Simulation summary

## V5B2Si (No. 140)
MS2 results
density of states within about 0.4 eV of the Fermi level: 0.443 states/eV per atom

## Nb2WVO8 (Cmm2)
r2SCAN results
remark: not the ground state
density of states within about 0.4 eV of the Fermi level: 0.244 states/eV per atom
spin polarisation near the Fermi level: 28.34 %
largest spin moment on one atom: 1.580 μB

## Cr2WVN4 (P3m1)
r2SCAN results
density of states within about 0.4 eV of the Fermi level: 0.547 states/eV per atom

## NbW2MoTe8 (Pmm2)
PBEsol results
remark: doubtful
density of states within about 0.4 eV of the Fermi level: 0.303 states/eV per atom